Computed values

- alpha-cristobalite SiO2 (101) surface carrying 4.9 × 10¹⁴ single silanols/cm², band of the Si-O stretch of OH bonded to Ga and Si (mixed with the Si-O stretch of OH bonded to Hf and Si; one mode per cell) at the reacting site after the step Ga-O-H* + HfCl4 → Ga-O-HfCl3* + HCl (earlier: GaMe3 binds at O-H and loses Me as CH4, then H2O replaces the grafted group's Me with OH, releasing CH4 (twice)), lateral cell size 1.6 nm²: r2SCAN+rVV10 (remark: the product may have lower forms) mean length of the bonds involved in the stretch 1.676 Å, bond-parallel Cartesian force constant k∥ between the two bonded atoms 19.2 eV/Å², share of the assigned vibration in the band 65 %